First-principles data

DFT (PBEsol) predicts that diffusion of fluorine along the Σ3 (111)[1$\bar{1}$0] symmetrical tilt grain boundary in face-centered cubic copper (remark: the same calculation in r2SCAN missed its lab check) has an E(substitutional F) − E(most stable F state there) of 0.00 eV, an energy difference between the substitutional F–vacancy pair on Cu sites and the most stable state of F there of 0.60 eV and a relative energy of interstitial F, referenced to the most stable F state there of 0.92 eV.
HISS gives a substitutional germanium dopant neighboring a substitutional nitrogen dopant in c-Si (spin state with total moment 1 μB for defect charge 0 and 0 μB for defect charge -1) (remark: such barriers missed their lab check, and real ones can be far lower) a classical electron capture barrier at charge 0 from the configuration coordinate diagram of 0.00 eV, a Marcus barrier for electron capture in charge state 0 of 0.00 eV and a Marcus barrier height for hole trapping at the defect with charge -1 of 0.64 eV.
r2SCAN meta-GGA predicts that lanthanum diffusing by the vacancy mechanism in trigonal Nb$_2$N in P$\bar{3}$1m (substituting for Nb, as a complex with a vacant Nb site) (remark: this method missed its lab check) has a diffusion activation energy at constant vacancy concentration of 2.76 eV.
r²SCAN+rVV10 on rescaled rev-vdW-DF2 geometries predicts that Sn in place of one Ni atom 3.4 Å below the ferromagnetic Ni(100) surface (remark: the same calculation in rev-vdW-DF2 missed its lab check on pure metals) has an E$_{sub}$(Sn_Ni), references solid α-Sn and FM solid Ni of 0.10 eV and an energy change on moving the impurity to this site from an equivalent site 5.2 Å below the surface of 0.01 eV.